Within DD-r²SCAN, the point defect Pt_Al in w-aluminum nitride (net spin 2 μB at charge -1 and 1 μB at charge -2) is found to have a mass-weighted displacement ΔQ between the charge states (-1/-2) of 5.18 amu^½ Å and a largest displacement of an atom between the charge states (-1/-2) of 0.35 Å.
Within r2SCAN meta-GGA, Zn on Si's site next to interstitial Co in diamond cubic Si in Fd-3m (net spin 1 μB at charge 0 and 2 μB at charge -1) (remark: the spin is unsure) is found to have a mass-weighted displacement ΔQ between the charge states (0/-1) of 1.14 amu^½ Å and a largest displacement of an atom between the charge states (0/-1) of 0.07 Å.
Sb on Ga's site in zinc-blende GaAs in F-43m (net spin 0 μB at charge +2 and 1 μB at charge +1) was studied in HISS, where its mass-weighted displacement ΔQ between the charge states (+2/+1) equals 2.06 amu^½ Å and its largest displacement of an atom between the charge states (+2/+1) equals 0.10 Å.
The point defect Ta_Hf in HZO in Pc (net spin 1 μB at charge 0 and 2 μB at charge -1) was studied in HSE06 hybrid DFT, where its mass-weighted displacement ΔQ between the charge states (0/-1) equals 1.45 amu^½ Å and its largest displacement of an atom between the charge states (0/-1) equals 0.15 Å.
Hg on Al's site in alpha-Al2O3 in R-3c (net spin 2 μB at charge +1 and 1 μB at charge 0) was studied in HSE06 hybrid DFT, where its mass-weighted displacement ΔQ between the charge states (+1/0) equals 2.07 amu^½ Å and its largest displacement of an atom between the charge states (+1/0) equals 0.12 Å.
Within HISS, the point defect Au_Ge in rutile germanium dioxide in P42/mnm (net spin 0 μB at charge +1 and 1 μB at charge 0, in a metastable form at charge 0) is found to have a mass-weighted displacement ΔQ between the charge states (+1/0) of 1.42 amu^½ Å and a largest displacement of an atom between the charge states (+1/0) of 0.16 Å.
Within HISS, an O_i-Zr_Si pair in alpha-quartz silica in P3221 (net spin 2 μB at charge +2 and 1 μB at charge +1) (remark: it has rearranged away from the named sites) is found to have a mass-weighted displacement ΔQ between the charge states (+2/+1) of 8.43 amu^½ Å and a largest displacement of an atom between the charge states (+2/+1) of 1.15 Å.
A N_i-Ge_Ga pair in wurtzite gallium nitride in P63mc (net spin 1 μB at charge +1 and 0 μB at charge 0) was studied in r2SCAN meta-GGA, where its mass-weighted displacement ΔQ between the charge states (+1/0) equals 2.23 amu^½ Å and its largest displacement of an atom between the charge states (+1/0) equals 0.22 Å.
B on C's site next to a vacancy of Si in 4H-SiC in P63mc (on the hexagonal site of Si and the quasi-cubic site of C, net spin 2 μB at charge -1 and 1 μB at charge -2) was studied in r2SCAN meta-GGA (remark: the same atoms are lower as another defect), where its mass-weighted displacement ΔQ between the charge states (-1/-2) equals 0.75 amu^½ Å and its largest displacement of an atom between the charge states (-1/-2) equals 0.06 Å.
C on N's site in Si2N2O in Cmc21 (net spin 0 μB at charge +1 and 1 μB at charge 0) was studied in DD-r²SCAN, where its mass-weighted displacement ΔQ between the charge states (+1/0) equals 1.21 amu^½ Å and its largest displacement of an atom between the charge states (+1/0) equals 0.15 Å.
A V_O-Al_Ga pair in monoclinic gallium oxide (on the Ga site with 6 O neighbours at a mean 2.00 Å and the O site with 3 Ga neighbours at a mean 1.87 Å, net spin 1 μB at charge +1 and 0 μB at charge 0, in a metastable form at charge +1) was studied in DD-r²SCAN (remark: one charge is never the lowest (negative U); the pair isn't bound at some charges), where its mass-weighted displacement ΔQ between the charge states (+1/0) equals 3.47 amu^½ Å and its largest displacement of an atom between the charge states (+1/0) equals 0.26 Å.
Within HSE06 hybrid DFT, Sb substituting for Si close to the interface of SiO2 with the polar 4H-SiC surfaces (1.3 Å into the 4H-SiC from interface 2, the C face, (000-1), of 4H-SiC against SiO2, at a site bonded to 4 C) (remark: one site in one model; includes a wider rearrangement of the stack; not converged with the cell's size; this method missed its lab check; includes rebonding) is found to have a mass-weighted displacement ΔQ between the charge states (+1/-1) of 11.4 amu^½ Å.
Fe on La's site in hexagonal La2O3 in P-3m1 (net spin 4 μB at charge -1 and 3 μB at charge -2) was studied in HISS (remark: it has rearranged away from the named sites), where its mass-weighted displacement ΔQ between the charge states (-1/-2) equals 7.93 amu^½ Å and its largest displacement of an atom between the charge states (-1/-2) equals 0.91 Å.
A vacancy of Sc in cubic Sc2O3 in Ia-3 (on the Sc site with 6 O neighbours at a mean 2.12 Å, net spin 0 μB at charge -1 and 1 μB at charge -2, in a metastable form at charge -2) was studied in HISS (remark: one charge is never the lowest (negative U)), where its mass-weighted displacement ΔQ between the charge states (-1/-2) equals 5.32 amu^½ Å and its largest displacement of an atom between the charge states (-1/-2) equals 0.83 Å.
Within HSE06 hybrid DFT, the point defect Cr_Ti in tetragonal strontium titanate in I4/mcm (net spin 1 μB at charge +1 and 2 μB at charge 0) (remark: depends on the cell's size; may include a distortion of the host itself) is found to have a mass-weighted displacement ΔQ between the charge states (+1/0) of 2.97 amu^½ Å and a largest displacement of an atom between the charge states (+1/0) of 0.23 Å.
Within HSE06+D3(BJ), an O dangling bond backed by a single Si near the interface of amorphous SiO2 deposited on monolayer MoS2 (0.5 Å into the amorphous SiO2 from interface 1) (remark: one site in one model; a metastable level; includes a wider rearrangement of the stack; not converged with the cell's size; this method missed its lab check; includes rebonding) is found to have a mass-weighted displacement ΔQ between the charge states (0/-1) of 3.8 amu^½ Å.
Within HSE06 hybrid DFT, near-interface O vacancy in GeO2/Ge(111) (3.0 Å into the amorphous GeO2 from interface 1, at a site bonded to 2 Ge) (remark: one site in one model; one charge is only metastable; this method missed its lab check; includes rebonding) is found to have a mass-weighted displacement ΔQ between the charge states (+1/0) of 20.6 amu^½ Å.
The point defect Pt_Zr in monoclinic zirconia (net spin 0 μB at charge 0 and 1 μB at charge -1) was studied in HISS (remark: one charge is never the lowest (negative U)), where its mass-weighted displacement ΔQ between the charge states (0/-1) equals 2.30 amu^½ Å and its largest displacement of an atom between the charge states (0/-1) equals 0.30 Å.
Within HSE06 hybrid DFT, an interstitial O atom close to the interface between Al2O3 and 4H-SiC(0001) (0.4 Å into the amorphous Al2O3 from interface 2, the C face, (000-1), of 4H-SiC against Al2O3, bonded to 1 C + 2 Si at charge +2, bonded to 1 Al + 1 C at charge -2) (remark: one site in one model; includes a wider rearrangement of the stack; involves a charge that breaks a bond of the interface's own; not converged with the cell's size; this method missed its lab check; includes rebonding) is found to have a mass-weighted displacement ΔQ between the charge states (0/-2) of 11.9 amu^½ Å.
Within r2SCAN meta-GGA, the point defect O_i in hafnium oxide in Pca21 (net spin 0 μB at charge +2 and 1 μB at charge +1, in a metastable form at charge +2) (remark: one charge is never the lowest (negative U); one charge would lose its carrier to a band) is found to have a mass-weighted displacement ΔQ between the charge states (+2/+1) of 5.45 amu^½ Å and a largest displacement of an atom between the charge states (+2/+1) of 0.61 Å.
O_i near the Al2O3/GaAs(001) interface with Ga termination (8.1 Å into the GaAs from interface 2, the lower cation-terminated (001) face of GaAs against Al2O3, bonded to 1 As + 1 Ga at charge 0, bonded to 4 Ga at charge -2) was studied in HSE06 hybrid DFT (remark: one site in one model; one charge is only metastable; this method missed its lab check; includes rebonding), where its mass-weighted displacement ΔQ between the charge states (0/-1) equals 13.1 amu^½ Å.
The point defect S_C in diamond (carbon) (net spin 1 μB at charge +1 and 0 μB at charge 0) was studied in HISS, where its mass-weighted displacement ΔQ between the charge states (+1/0) equals 1.81 amu^½ Å and its largest displacement of an atom between the charge states (+1/0) equals 0.18 Å.
A W_In-F_O pair in IGZO in P2/m (with its cations ordered, on the In site with 6 O neighbours at a mean 2.19 Å and the O site with 1 Ga + 3 In neighbours at a mean 2.15 Å, net spin 1 μB at charge +3 and 2 μB at charge +2) was studied in HISS (remark: the pair isn't bound at some charges), where its mass-weighted displacement ΔQ between the charge states (+3/+2) equals 4.45 amu^½ Å and its largest displacement of an atom between the charge states (+3/+2) equals 0.42 Å.
Zn_Al near the a-Al2O3/a-InGaZn4O7 interface (5.1 Å into the amorphous Al2O3 from interface 2, at a site bonded to 5 O) was studied in HSE06 hybrid DFT (remark: one site in one model; includes a wider rearrangement of the stack; involves a charge at which the stack's own anions bond to each other; not converged with the cell's size; this method missed its lab check; includes rebonding), where its mass-weighted displacement ΔQ between the charge states (+1/-1) equals 13.3 amu^½ Å.
Within r2SCAN meta-GGA, Ag on In's site in bixbyite In2O3 in Ia-3 (on the In site with 6 O neighbours at a mean 2.19 Å, net spin 1 μB at charge +1 and 0 μB at charge 0, in a metastable form at charge +1) is found to have a mass-weighted displacement ΔQ between the charge states (+1/0) of 1.78 amu^½ Å and a largest displacement of an atom between the charge states (+1/0) of 0.17 Å.
Within r2SCAN meta-GGA, the point defect F_O in bromellite (beryllium oxide) (net spin 1 μB at charge -2 and 0 μB at charge -3, in a metastable form at charge -2) (remark: it has rearranged away from the named sites; one charge is never the lowest (negative U)) is found to have a mass-weighted displacement ΔQ between the charge states (-2/-3) of 4.66 amu^½ Å and a largest displacement of an atom between the charge states (-2/-3) of 0.84 Å.
Within DD-r²SCAN, vanadium on the Y site in bixbyite yttrium oxide (on the Y site with 6 O neighbours at a mean 2.28 Å, net spin 0 μB at charge +2 and 1 μB at charge +1) is found to have a mass-weighted displacement ΔQ between the charge states (+2/+1) of 3.27 amu^½ Å and a largest displacement of an atom between the charge states (+2/+1) of 0.23 Å.
Within HISS, the point defect Ni_Ti in anatase (titanium dioxide) (net spin 1 μB at charge -1 and 2 μB at charge -2) is found to have a mass-weighted displacement ΔQ between the charge states (-1/-2) of 2.00 amu^½ Å and a largest displacement of an atom between the charge states (-1/-2) of 0.25 Å.
O_i near the a-HfO2/a-Al2O3 interface (1.5 Å into the amorphous Al2O3 from interface 1, bonded to 2 O at charge +2, bonded to 2 Al + 1 Hf at charge -2) was studied in HSE06 hybrid DFT (remark: one site in one model; a metastable level; not converged with the cell's size; this method missed its lab check; includes rebonding), where its mass-weighted displacement ΔQ between the charge states (0/-1) equals 15.6 amu^½ Å.
Within HSE06 hybrid DFT, a V_Ge-In_Ge pair in germanium-I (net spin 0 μB at charge -1 and 1 μB at charge -2) (remark: it has rearranged away from the named sites; the spin is unsure; depends on the cell's size) is found to have a mass-weighted displacement ΔQ between the charge states (-1/-2) of 0.68 amu^½ Å and a largest displacement of an atom between the charge states (-1/-2) of 0.02 Å.
The point defect C_Si in beta-silicon nitride (net spin 1 μB at charge -1 and 0 μB at charge -2) was studied in DD-r²SCAN (remark: one charge is never the lowest (negative U)), where its mass-weighted displacement ΔQ between the charge states (-1/-2) equals 2.35 amu^½ Å and its largest displacement of an atom between the charge states (-1/-2) equals 0.42 Å.
V_O near the interfaces of a Hf0.5Zr0.5O2/SiO2 bilayer on Si(001) (2.1 Å into the amorphous SiO2 from interface 2, the first interface of SiO2 with Hf0.5Zr0.5O2, at a site bonded to 2 Si) was studied in HSE06 hybrid DFT (remark: one site in one model; one charge is only metastable; includes a wider rearrangement of the stack; not converged with the cell's size; this method missed its lab check; includes rebonding), where its mass-weighted displacement ΔQ between the charge states (+1/0) equals 25.9 amu^½ Å.